Within DFT (r2SCAN), a Zn atom (bonded to 2 O; to 3 O without the defect; 1.39 Å from the defect) at an O vacancy holding one H (charge -1; as H on metal; the missing O was bonded to 3 In and 1 Ga; nearest metals Zn at 1.4 Å, In at 1.8 Å, In at 2.3 Å, Ga at 3.0 Å and Ga at 3.5 Å) in amorphous InGaZnO4 of low density (5.53 g/cm³) (remark: such values missed their lab check; a learned potential made the glass; metals trap two of the electrons, and in HSE06 such forms are almost never as stable as charge +1; includes a lasting rearrangement of the glass) is found to have a quadrupole coupling C_Q of ⁶⁷Zn of 30.3 MHz and a field-gradient asymmetry η of 0.50.